Calculated properties

We ran r²SCAN+rVV10 on Fm-3m ScSb(100) on P21/c NdSe2(100) and found that its minimum distance across the interface d_min is 2.69 Å and its interface dipole potential is -0.61 eV.

When Cmcm BaPd(010) on Pa-3 ZnSe2(100) is calculated with r²SCAN+rVV10 with HSE06 band edges (remark: this method failed a lab check: a barrier's change between two metals on one substrate), the E_c − E_F at the interface is 1.55 eV and the E_F − E_v at the interface is 0.11 eV.

We ran r²SCAN with HSE06 band edges on a V2B3 contact on O-terminated diamond(111) (remark: this method failed its lab check) and found that its E_c − E_F at the interface is 3.77 eV and its E_F − E_v at the interface is 1.53 eV.

When a crystalline MoTi gate electrode on a-ZrO2 is calculated with r2SCAN (remark: a learned potential made the glass), the Φ_m,vac (separated metal slab) is 4.311 eV and the W_sep (unrelaxed) is 3.755 J/m^2.

We ran r2SCAN on a crystalline Nb3Hf gate electrode on a-ZrO2 (remark: a learned potential made the glass; this method failed its lab check) and found that its eWF is 3.765 eV.

We ran HSE06 with r²SCAN's spin-orbit shift on MoSi2N4 on Mo0.75W0.25Te2 and found that its calculated energy gap of Mo0.75W0.25Te2 is 1.328 eV and its calculated energy gap of MoSi2N4 is 2.396 eV.

When an Ag contact on AlN(000-1) is calculated with r2SCAN, the interface energy is 2.26 J/m^2.

We ran r²SCAN with HSE06 band edges on W on O-terminated diamond(110) (remark: this method failed its lab check) and found that its E_c − E_F at the interface is 3.01 eV and its E_F − E_v at the interface is 2.29 eV.